Compound & Symmetry & System & Method & Result \\
\hline
monoclinic PtSSe & C2/m & -1.2% biaxial strain in the (100) plane & PET-OMat-S+D3(BJ) (machine-learned potential) & energy relative to the unstrained cell 3.388 meV/atom; mean in-plane stress, positive in tension -2.290 GPa \\
Sc3Hf2AlRh6 & Immm & -3.6% biaxial strain in the (010) plane, other dimensions held & r2SCAN+SOC & density of states within about 0.4 eV of the Fermi level 0.552 states/eV per atom; energy relative to the unstrained cell 50.69 meV/atom; mean in-plane stress, positive in tension -14.81 GPa \\